First-principles data

* B-Nb2O5 [C2/c], interstitial Cr: HSE06 d_min(Cr–O), q = 0 1.96 Å